When the aqueous cleavage of the Si-Ge bond of Si(OH)2F-GeH3 (a cluster model of SiGe) by OH⁻ (3 further explicit waters, etchant at 1 mol/L, associative path) is calculated with ωB97M-V/SMD//B3LYP-D4 (remark: this method missed its lab check), the ΔG(separated reactants → product complex) at 25 °C is -118.7 kJ/mol. When H2* splitting into 2 H* on Ru(10-15) precovered with 2.4 Me-amd per nm² (1.69 nm² cell, Me-amd: N,N'-dimethylacetamidinate) is calculated with harmonic transition-state theory on r2SCAN+rVV10//rev-vdW-DF2 (remark: the same calculation in rev-vdW-DF2 missed its lab check on clean surfaces' barriers; any barrier to entering the layer is left out), the decadic logarithm of the reactive sticking coefficient at 300 °C in the absence of blocking by the layer is 0.0. We ran r2SCAN ΔSCF on the Cl(S)–Se(S) center in 2H-MoS2 (space group #194) (2H polytype, at the measured lattice, charge +1, atom: Cl with 3 Mo at 2.46 Å, part of the defect) (remark: such values missed their lab check, which had only other elements) and found that its Cl 2p core-level binding energy shift relative to substitutional Cl on the S site in charge state +1 is 0.04 eV, its initial-state component of the Cl 2p XPS chemical shift, referenced to chlorine substituting for sulfur in the +1 charge state is 0.03 eV and its core-hole screening contribution to the Cl 2p binding-energy shift with respect to substitutional Cl_S with charge +1 is 0.01 eV. We ran r²SCAN on the B_Si–H complex near the Si(001)/Si3N4 interface (9.3 Å into the Si from interface 1) (remark: one site in one model; not checked against measurements) and found that its energy gain on capture of a free H atom (positive if bound) without change of the charge state -1 is 1.33 eV, its H detachment energy to a free atom (electron chemical potential at the Si valence band top, positive if bound) is 2.28 eV, its binding energy E_b with respect to a free H atom (E_F at Si mid-gap, E_b > 0 if bound) is 1.91 eV and its H binding energy with respect to the isolated atom, Fermi energy at the conduction-band edge of Si (positive if binding is favourable) is 1.53 eV. We ran PBE0-D3(BJ)/SMD//B3LYP-D4 on Mo-O bond breaking by acid hydrolysis (H3O⁺, aqueous) in the MoO2(OH)-OMoO2OH cluster model of MoO3 (4 further explicit waters, etchant at 1 mol/L, hydrolysis) (remark: this method missed its lab check; the metal has fewer neighbors than in many solids, so may react far more easily than its film; the metal may hold too few waters; ωB97M-V's barriers on metals are below measured ones; forms with a further bridge, which can be much lower, were left out) and found that its effective activation Gibbs energy at 25 °C (maximum rise above the lowest preceding minimum, reactants included) is 65.5 kJ/mol and its log10 of the pseudo-first-order Eyring rate constant per bond in s⁻¹ at 25 °C and 1 mol/L etchant is 1.3. We ran optB88-vdW//rev-vdW-DF2 on H2O2 adsorbed on the Ir(111) surface precovered with 7.8 × 10^14 CO/cm² (1.03 nm² cell) (remark: the same calculation in rev-vdW-DF2 missed its lab check on clean surfaces; it binds differently on the clean surface) and found that its E_ads − E_ads(clean surface), positive if weaker is 0.22 eV. We ran r2SCAN ΔSCF on HSE06 geometries on a Ge atom (bonded to 4 O at 1.75 to 1.78 Å; 4.8 Å into the amorphous GeO2 from the interface) in a stack of GeO2/Ge(001) interface (remark: atoms' shifts narrowly missed their lab check; one small model of the interface; a final state kept from drawing electrons into an empty level; includes this model's interface dipole) and found that its Ge 2p core-electron binding energy shift (ΔCEBE), with the average inside the germanium set to zero is 2.51 eV. We ran r²SCAN on La-doped antipolar orthorhombic Pbca ZrO2 with 6.25% La on the cation sites and 1.56% charge-compensating O vacancies on the O sites (clamped to the polar phase's (111) plane at 0% biaxial strain, in its own lowest orientation, one quasi-random Zr30La2O63 cell) (remark: not checked against measurements) and found that its smallest of the three pseudocubic lattice parameters is 5.078 angstrom, its intermediate-length cell edge in the pseudocubic setting is 5.139 angstrom and its long-axis lattice parameter of the pseudocubic cell is 5.302 angstrom. When interfacial diffusion of Au at the Cu(111)/TaN(0001) coincidence interface with N-terminated WC-type TaN (matched at 4:3 surface cells, rotated by 30°, TaN strained by -0.6% and -0.6%) is calculated with GGA-PBEsol (remark: the same calculation in r2SCAN missed its lab check; an idealized interface), the diffusion barrier of the Au_CuV_Cu pair along [-101] is 1.50 eV and the diffusion barrier of the Au_CuV_Cu pair along [1-21] is 1.50 eV. We ran r2SCAN+rVV10 on ZB AlN containing 12.5% zinc and 4.17% tungsten (cation basis) (stress-free, one quasi-random Al40Zn6W2N48 cell) (remark: not checked against measurements) and found that its ΔE relative to wurtzite is 27.3 meV per formula unit. We ran HSE06 on r2SCAN geometries on the recoil ejection of F from the surface of initially bare Ge(100), with buckled dimers (p(2×2)), then modified (added HF: 4.7 per nm²) (kick along the outward normal to the F atom, which has 1 F-Ge bond to the surface and is outermost, 1.28 nm² cell at 0 K) (remark: the same calculation in r2SCAN missed its lab check on differences between elements' cohesive energies) and found that its vertical dissociation energy for removing a neutral fluorine atom at fixed geometry is 5.01 eV. When Ge_1 on clean RuAl(110) is calculated with transition-state theory on RPBE with rev-vdW-DF2's prefactor (remark: the same calculation in r2SCAN+rVV10 missed its lab check on barriers; the prefactor is assumed, and may be tenfold off), the site-to-site jump frequency per path along the easiest direction at 25 °C is 0.0089 s⁻¹, the site-to-site jump frequency per path along the easiest direction at 100 °C is 8.9 s⁻¹, the site-to-site jump frequency per path along the easiest direction at 250 °C is 23000 s⁻¹ and the site-to-site jump frequency per path along the easiest direction at 400 °C is 1.8e+06 s⁻¹. When interstitial Re diffusion in hexagonal NbN (space group #187) is calculated with r²SCAN, the net Bader charge of the Re atom in the transition state is -0.40 e, the magnetic moment of Re at the transition state is 0 Bohr magnetons, the relaxation volume at the saddle point is 27.3 Å^3, the d_min(Re-N) at the TS is 1.94 angstrom and the d_min(Re-Nb) at the TS is 2.27 angstrom. We ran r2SCAN ΔSCF on r2SCAN+rVV10 geometries on a Cl atom (bonded to Ga of the surface) of reacted Cl2 (split into Cl (on As) and Cl (on Ga)) on pristine GaAs (110) facet (coverage 0.74 per nm²) (remark: its lab check passed, but had no case like this; other products may be lower) and found that its binding energy E_b of the chlorine 2p3/2 level with respect to the vacuum level of the surface without adsorbates (calibrated to one measured line) is 202.88 eV. We ran RPBE ΔSCF on r2SCAN+rVV10 geometries on an O atom (in C4H10AlO; bonded to C and Al, and to Ti of the surface) of the adsorbed product of the step AlMe2(OiPr) → AlMe(OiPr)* + Me* on pristine TiN (100) facet (coverage 0.86 per nm²) (remark: not checked against measurements; the program warned about the relaxation's electronic state; the product may have lower forms; the hole is probably overscreened in this small cell) and found that its core-level O 1s binding-energy shift (relative to O bonded to C and Al in gaseous AlMe2(OiPr), after adding the adsorbate-free surface's work function) is -1.69 eV. When tetragonal (P42/nmc) Hf0.25Zr0.75O2 with La on 6.25% of the cation sites and compensating vacancies on 1.56% of the O sites (stress-free, one quasi-random Zr23Hf7La2O63 cell) is calculated with LDA (remark: the same calculation in r2SCAN+rVV10 missed its lab check), the energy relative to the polar orthorhombic Pca2_1 phase is -3.8 meV per formula unit.